First-principles data

* polar orthorhombic (Pca21) ZrO2 with Ti on 6.25% of the cation sites, Zr30Ti2O64 SQS supercell, one configuration, matched to the polar phase's (111) plane at +1% biaxial strain, own lowest-energy orientation: r2SCAN+rVV10 CN_eff(Ti) 5.4, mean bond distance of Ti to its bonded neighbours 1.986 angstrom, CN_eff(Zr) 6.6, mean bond distance of Zr to its bonded neighbours 2.146 angstrom, CN_eff(O) 3.3, mean bond distance of O to its bonded neighbours 2.133 angstrom
* polar orthorhombic (Pca21) Hf0.5Zr0.5O2 with Ti on 6.25% of the cation sites, (001) growth plane, +1% biaxial strain, disorder represented by a single quasi-random Hf15Zr15Ti2O64 supercell: r2SCAN+rVV10 CN_eff(Ti) 5.5, mean bond distance of Ti to its bonded neighbours 1.993 angstrom, CN_eff(Hf) 6.7, mean bond distance of Hf to its bonded neighbours 2.134 angstrom, CN_eff(Zr) 6.7, mean bond distance of Zr to its bonded neighbours 2.148 angstrom
* rutile cell of 8 TiO2 formula units with substitution of 1 Al for Ti and 1 F for O, lowest-energy arrangement considered, +2% biaxial epitaxial strain, (001) film, space group Cm, No. 8: r2SCAN+rVV10 (remark: not checked against measurements) CN_eff(Ti) 5.6, max. Ti displacement from ideal site 0.26 angstrom, max. O displacement from ideal site 0.08 angstrom, max. F displacement from ideal site 0.10 angstrom
* perovskite SrTiO3, (110) film at -1% biaxial strain, space group Imm2: r2SCAN+rVV10 (remark: not checked against measurements) CN_eff(Ti) 6, max. Ti displacement from ideal site 0.03 angstrom, max. O displacement from ideal site 0.17 angstrom
* Ti-doped antipolar orthorhombic Pbca ZrO2 with 6.25% of the cation sites occupied by Ti, no applied stress, one SQS realization with cell contents Zr30Ti2O64: r2SCAN+rVV10 CN_eff(Ti) 6.4, mean bond distance of Ti to its bonded neighbours 2.044 angstrom, CN_eff(Zr) 6.8, mean bond distance of Zr to its bonded neighbours 2.147 angstrom, CN_eff(O) 3.4, mean bond distance of O to its bonded neighbours 2.136 angstrom
* polar orthorhombic (Pca21) HfO2 with Ti on 6.25% of the cation sites, (111) growth plane, -1% biaxial strain, disorder represented by a single quasi-random Hf30Ti2O64 supercell: r2SCAN+rVV10 CN_eff(Ti) 6.2, mean bond distance of Ti to its bonded neighbours 2.024 angstrom, CN_eff(Hf) 6.8, mean bond distance of Hf to its bonded neighbours 2.122 angstrom, CN_eff(O) 3.4, mean bond distance of O to its bonded neighbours 2.113 angstrom
* RP-phase Sr4Ti3O10, (001) film at +2% biaxial strain, space group Aea2: r2SCAN+rVV10 (remark: not checked against measurements) CN_eff(Ti) 5.7, max. Ti displacement from ideal site 0.13 angstrom, max. O displacement from ideal site 0.07 angstrom
* rutile TiO2 with 2 Sc for Ti and 2 interstitial H in 8 formula units, lowest arrangement found, stress-free, space group P1: r2SCAN+rVV10 (remark: not checked against measurements) CN_eff(Ti) 5.3, max. Ti displacement from ideal site 0.27 angstrom, max. O displacement from ideal site 0.35 angstrom, average H–ligand bond length 0.984 angstrom, d_min of H bonds 0.984 angstrom, CN_eff(H) 1
* (Y, Ta) co-doped SrTiO3 perovskite (1 Y and 1 Ta on Ti sites per 4 f.u.), relaxed to zero stress, lowest-energy configuration sampled, SG P1: r2SCAN+rVV10 (remark: not checked against measurements) CN_eff(Ti) 5.1, max. Ti displacement from ideal site 0.21 angstrom, average Y–ligand bond length 2.201 angstrom, d_min of Y bonds 2.185 angstrom, CN_eff(Y) 6, max. Y displacement from ideal site 0.07 angstrom